At the DFT-PBEsol level, ordered Zr0.5Ti0.5As [P63mc] shows a D(E) averaged from about 0.4 eV below to about 0.4 eV above EF of 0.421 states/eV per atom.
At the DFT-HSE06 level, Zr2Fe3Si [P63/mmc] shows a D(E) averaged from about 0.4 eV below to about 0.4 eV above EF of 0.435 states/eV per atom, a near-EF spin polarization of -15.73 % and a maximum local spin moment of 2.803 Bohr magnetons.
According to r2SCAN+SOC, YSc2Hf3N6 [C2/m] has a D(E) averaged from about 0.4 eV below to about 0.4 eV above EF of 0.208 states/eV per atom.
At the DFT (LDA) level, Sb substituting for Sn (next to 2 Ge and 2 Sn) in Sn2Ge3 [C2] (1 in 12) shows a D(E) averaged from about 0.4 eV below to about 0.4 eV above EF of 0.171 states/eV per atom.
At the DFT-r2SCAN level, Nb2MoVS8 [Pmm2] shows a D(E) averaged from about 0.4 eV below to about 0.4 eV above EF of 0.353 states/eV per atom, a near-EF spin polarization of -15.96 % and a maximum local spin moment of 1.224 Bohr magnetons.
At the WC level, Cd incorporated on the Sn sublattice in A15 Ta3Sn (doped with 12.5% cadmium) shows a D(E) averaged from about 0.4 eV below to about 0.4 eV above EF of 1.042 states/eV per atom.
At the DFT-PBEsol level, MgTi3C [Pm-3m] shows a D(E) averaged from about 0.4 eV below to about 0.4 eV above EF of 0.649 states/eV per atom.
According to DFT-HSE06, the neutral Mg self-interstitial in Mg3TiTa3N8 [R-3m] (30-atom simulation cell) has a D(E) averaged from about 0.4 eV below to about 0.4 eV above EF of 0.191 states/eV per atom.
According to DFT-r2SCAN, a neutral Ga-on-Ag antisite in BaMg2AgGa [I4mm] (25-atom cell) has a D(E) averaged from about 0.4 eV below to about 0.4 eV above EF of 0.586 states/eV per atom.
According to DFT-PBEsol, S incorporated on the O sublattice (next to 4 Lu) in pyrochlore iridate Lu2Ir2O7 (on 1 of 28 sublattice sites) has a D(E) averaged from about 0.4 eV below to about 0.4 eV above EF of 0.427 states/eV per atom.
At the HISS level, SrAg6Zn6 [C2/m] shows a D(E) averaged from about 0.4 eV below to about 0.4 eV above EF of 0.271 states/eV per atom.
According to rMS-RPBEl, O incorporated on the N sublattice in Cr3PdN [Pm-3m] (doped with 12.5% oxygen) (remark: not the ground state; doubtful) has a D(E) averaged from about 0.4 eV below to about 0.4 eV above EF of 1.192 states/eV per atom.
At the r2SCAN+SOC level, Sn substituting for Nb in WC-type NbN [P-6m2] (1 in 18) shows a D(E) averaged from about 0.4 eV below to about 0.4 eV above EF of 0.237 states/eV per atom.
According to r2SCAN+SOC, Y5Ge6 [Cmmm] has a D(E) averaged from about 0.4 eV below to about 0.4 eV above EF of 0.414 states/eV per atom.
At the r2SCAN+SOC level, Zn incorporated on the Al sublattice (next to 6 Al, 2 Fe and 4 La) in LaFeAl4 [Pmma] (on 1 of 16 sublattice sites) shows a D(E) averaged from about 0.4 eV below to about 0.4 eV above EF of 0.601 states/eV per atom.
At the r2SCAN+SOC level, a neutral Au antisite on the Cu site in BaAuCu [P-6m2] (24-atom simulation cell) (remark: doubtful) shows a D(E) averaged from about 0.4 eV below to about 0.4 eV above EF of 0.396 states/eV per atom.
At the GAM level, Hf3VTe8 [R-3m] (remark: doubtful) shows a D(E) averaged from about 0.4 eV below to about 0.4 eV above EF of 0.578 states/eV per atom and a maximum local spin moment of 0.000 Bohr magnetons.
According to DFT-PBEsol, Pt2Te3 [R-3c] has a D(E) averaged from about 0.4 eV below to about 0.4 eV above EF of 0.472 states/eV per atom.
At the r2SCAN+rVV10 level, Au incorporated on the Ru sublattice in Ti3MoRu2 [P4/mmm] (on 1 of 8 sublattice sites) shows a D(E) averaged from about 0.4 eV below to about 0.4 eV above EF of 0.634 states/eV per atom.
According to DFT-HSE06, Al incorporated on the Ge sublattice (next to 1 Ga and 2 Ge) in Ca3Ga2Ge4 [C2/m] (on 1 of 12 sublattice sites) has a D(E) averaged from about 0.4 eV below to about 0.4 eV above EF of 0.167 states/eV per atom.
At the DFT-PBEsol level, Mn incorporated on the Cu sublattice in NbMo4Pt2Cu [P-4m2] (on 1 of 4 sublattice sites) shows a D(E) averaged from about 0.4 eV below to about 0.4 eV above EF of 0.819 states/eV per atom, a near-EF spin polarization of -1.10 %, a net spin magnetic moment per cell of 2.332 Bohr magnetons and a maximum local spin moment of 2.215 Bohr magnetons.
At the DFT (LDA) level, Zr3CoGe2 [Pnma] shows a D(E) averaged from about 0.4 eV below to about 0.4 eV above EF of 0.743 states/eV per atom.
According to optB88-vdW, Zr3IrNi2Zn3 [P-62m] has a D(E) averaged from about 0.4 eV below to about 0.4 eV above EF of 0.754 states/eV per atom.
According to DFT-HSE06, Fe incorporated on the Al sublattice (next to 8 Al and 4 Ti) in Ti2AgAl5 [P4/mmm] (on 1 of 20 sublattice sites) has a D(E) averaged from about 0.4 eV below to about 0.4 eV above EF of 0.315 states/eV per atom, a near-EF spin polarization of 2.19 %, a net spin magnetic moment per cell of 2.451 Bohr magnetons and a maximum local spin moment of 2.958 Bohr magnetons.